DFT results

Compound & Space group & Case & Functional & low-frequency dielectric constant & experiment \\
\hline
Cl1 Cs1 F6 & R$\bar{3}$ & +1.6% isotropic strain within the (0001) plane & r2SCAN+D3(BJ)-ATM & 9 & - \\
AgNa2YCl6 & R3 & on the lattice of KNa2YCl6 & DFT-PBEsol & 8 & - \\
wurtzite zinc(II) selenide & - & -1.5% isotropic strain within the (10$\bar{1}$0) plane & r2SCAN+D4 & 9 & unstrained ZnSe (F-43m): static permittivity 9.1 (unclamped) \\
Cs2AcLaS3O & Pm & - & DFT-r2SCAN & 19 & - \\
ordered Mg$_{0.5}$Cd$_{0.25}$Hg$_{0.25}$Se & I$\bar{4}$2m & - & DFT-r2SCAN & 10 & - \\
Ba1 Br2 H1 & P2/m & - & N12 & 9 & - \\
BeZn3Te4 & P-43m & -3% biaxial strain in the (001) plane & DFT-PBEsol & 11 & - \\
H1 Mg1 P1 Ra1 & P3m1 & -0.5% isotropic strain within the (0001) plane & DFT-PBEsol & 15 & - \\